1. tetragonal WNiSr2O6(100), 11.2 Å film: HSE (remark: not the ground state) electron affinity χ 3.41 eV